* Sr₃Mg₂CdZn₃Sb₆ [No. 157]: r²SCAN formation energy per atom -0.71 eV atom⁻¹
* CuNb₃O₈ [No. 72]: r²SCAN formation energy per atom -2.56 eV atom⁻¹
* tungsten dioxide [No. 136]: r2SCAN+U formation energy per atom -1.99 eV atom⁻¹ [measured: WO2 (P21/c): formation enthalpy -134 kcal/mol, or -1.94 eV/atom]
* Hf₃Te [No. 223]: r²SCAN formation energy per atom -0.19 eV atom⁻¹